Calculated properties

rev-vdW-DF2 on r2SCAN+rVV10 geometries gives the reaction Si-O + H2O → Si-OH + H-O of one molecule with one Si-O bond in organosilicate glass (SiCOH) with one methyl group to each Si (modelled as Si22C22O33H66) (at one 1.63 Å bond picked as typical, with the attacked Si bonded to 3 O and 1 C, and the leaving O to 2 Si at an angle of 148° to the bond) (remark: the same calculation in r2SCAN+rVV10 missed its lab check on reaction energies; the glass is a bond-switching model) an energy of reaction from the separated gas molecule and glass, negative when energetically favored of 0.13 eV. RPBE//rev-vdW-DF2 predicts that the reaction Ru(Cp)* → Ru* + (Cp)* on Ru(10-11) (remark: this method puts whole depositions too far uphill) has an energy change of the surface reaction, each species adsorbed on its own of 0.50 eV. r2SCAN on r2SCAN+rVV10 geometries gives the reaction S-S + HF → S-F + H-S of one molecule with one S-S bond in GeS₂ (amorphous) (on average for 3 bonds taken as representative) (remark: the same calculation in r2SCAN+rVV10 missed its lab check on reaction energies; a learned potential made the glass; many such bonds gave no path) an energy of reaction from the separated gas molecule and glass, negative when energetically favored of 1.27 eV. rev-vdW-DF2 predicts that the reaction HCO* → CH* + O* on Rh(211) (remark: not checked against measurements) has an energy change of the surface reaction, each species adsorbed on its own of -0.38 eV. RPBE//r2SCAN+rVV10 gives the reaction HfCl4 → HfCl3* + Cl* on Mo(110), with half a layer of O in threefold hollows (2×1) (1.12 nm² cell) (remark: not checked against measurements) an energy of the adsorbed products relative to the separated reactants of -0.23 eV. r2SCAN on r2SCAN+rVV10 geometries predicts that the reaction Si-O + NH3 → Si-NH2 + H-O of one molecule with one Si-O bond in Si₃₀C₁₀O₅₅H₃₀ supercell representing OSG (SiCOH) with 1 terminal methyl per 3 Si (min. found across such bonds) (remark: the same calculation in r2SCAN+rVV10 missed its lab check on reaction energies; the glass is a bond-switching model) has an energy of reaction from the separated gas molecule and glass, negative when energetically favored of -0.05 eV. optB88-vdW//rev-vdW-DF2 gives the reaction Al(CH3CH(CH2)CH3)2(Cp)* → Al(CH3CH(CH2)CH3)2* + (Cp)* on Al-terminated Al3Ti(110) (remark: this method puts whole depositions too far uphill) an energy change of the surface reaction, each species adsorbed on its own of -0.70 eV. r2SCAN+rVV10 predicts that the reaction [C2H2N3]* + Hf(NMe2)4 → NMe2* + [C2H2N3]Hf(NMe2)3* (Hf(NMe2)4 = tetrakis(dimethylamido)hafnium) at a full inhibitor layer of 1,2,4-triazole (bound by triazole + OH* → C2H2N3* + H2O; 4.2 per nm²) on amorphous HfO₂ surface with an OH density of 6.7 nm⁻² (slab cell with a surface area of 1.19 nm²) (remark: not checked against measurements; one patch of a glass that a learned potential made) has an energy of the adsorbed products relative to the separated reactants of -1.11 eV.